{"formula": "Y4Au3Sn", "sg": "Pmm2", "xc": "DFT (r2SCAN)", "field gradient Vzz (Sn) [×10²¹ V/m²]": -0.97, "field gradient's asymmetry (Sn)": 0.79}
{"formula": "Li6Hf2O7", "sg": "C2/c, monoclinic", "xc": "DFT (r2SCAN)", "formation energy [eV/atom]": -2.82}
{"formula": "RuZn2Si", "sg": "P63/mmc, hexagonal", "xc": "DFT (r2SCAN)", "permittivity at 633 nm (ε1)": 9.4, "permittivity at 633 nm (ε2)": 14}
{"formula": "K4VP2S9", "sg": "Pna21", "xc": "hybrid DFT (HSE06)", "computed band gap [eV]": 2.31}
{"formula": "Y4ScAs5", "sg": "I4/m, tetragonal", "xc": "DFT (r2SCAN)", "elastic constant (C11) [GPa]": 179, "elastic constant (C12) [GPa]": 41.9, "elastic constant (C13) [GPa]": 28.7, "elastic constant (C33) [GPa]": 190, "elastic constant (C44) [GPa]": 44.7, "elastic constant (C66) [GPa]": 57.7}
{"formula": "K2MoAs2O9", "sg": "P21/c, monoclinic", "xc": "DFT (r2SCAN)", "distance to the next valence band [eV]": 0.00}
{"formula": "Ca2Ru5B4", "sg": "Fmmm, orthorhombic", "xc": "DFT (r2SCAN)", "field gradient Vzz (Ca) [×10²¹ V/m²]": -2.83, "field gradient's asymmetry (Ca)": 0.70, "quadrupole coupling size (Ca) [MHz]": 2.79, "highest NQR line (Ca) [MHz]": 0.567, "field gradient Vzz (B) [×10²¹ V/m²]": 0.95, "field gradient's asymmetry (B)": 0.48}
{"formula": "K3Cu2FeF9", "sg": "P-3m1, trigonal", "xc": "hybrid DFT (HSE06)", "sizes of the largest moments within atomic spheres (Fe) [μB]": 3.39, "sizes of the largest moments within atomic spheres (Cu) [μB]": 0.83}